{"formula": "trigonal Co₂₈Al₁₄Si₂₈C", "sg": "#143", "case": "no spin", "xc": "DFT-r2SCAN", "ΔE_f [eV atom⁻¹]": -0.40}
{"formula": "Sc3Hf5N8", "sg": "R-3m", "xc": "DFT-PBEsol", "ΔE_f [eV atom⁻¹]": -2.02}
{"formula": "rhombohedral Mg₄VO₅", "sg": "#166", "xc": "r2SCAN+rVV10", "ΔE_f [eV atom⁻¹]": -2.88}
{"formula": "monoclinic CsSb₃O₈", "sg": "#15", "xc": "DFT-r2SCAN", "ΔE_f [eV atom⁻¹]": -1.53}
{"formula": "rhombohedral sodium hexabromorhenate", "sg": "#148", "xc": "r2SCAN+rVV10", "ΔE_f [eV atom⁻¹]": -1.04}
{"formula": "alpha-germanium selenide", "sg": "#62", "xc": "optB86b-vdW", "ΔE_f [eV atom⁻¹]": -0.25, "observed": "formation enthalpy = -50.3 kJ/mol, or -0.261 eV/atom (298.15 K, fluorine combustion calorimetry)"}
{"formula": "monoclinic Ba₂ThS₄", "sg": "#9", "case": "no spin", "xc": "DFT-r2SCAN", "ΔE_f [eV atom⁻¹]": -2.37}
{"formula": "Fe5Ni6Ge", "sg": "Immm", "xc": "DFT-r2SCAN", "ΔE_f [eV atom⁻¹]": -0.12}
{"formula": "tetragonal Ti₈Ni₈H", "sg": "#123", "case": "no spin", "xc": "DFT-r2SCAN", "ΔE_f [eV atom⁻¹]": -0.34}
{"formula": "orthorhombic Ba₄In₆O₁₃", "sg": "#45", "xc": "HSEsol", "ΔE_f [eV atom⁻¹]": -2.07}
{"formula": "trigonal NaIrSe₂", "sg": "#164", "xc": "r2SCAN+rVV10", "ΔE_f [eV atom⁻¹]": -0.73}
{"formula": "hexagonal GST", "xc": "HSE06+D3", "ΔE_f [eV atom⁻¹]": -0.10, "observed": "formation enthalpy = -96.16 kJ/mol (layered tetradymite-like, 298 K, silver-saturated, extrapolated from 455-505 K, EMF of galvanic cells)"}